Simulation summary

CGe₆Si₆Ta in Cm, no. 8 by DFT (r2SCAN) => ⟨d⟩ from the Ta site to its 4 NNs 2.525 angstrom